Calculated properties

When the reaction RuO(EtCp)* → RuO* + (EtCp)* on Ru(10-15) is calculated with optB88-vdW//rev-vdW-DF2 (remark: the same calculation in rev-vdW-DF2 missed its lab check; the barrier may be too low, as DFT didn't follow the whole path), the activation energy from the adsorbed reactant is 0.13 eV.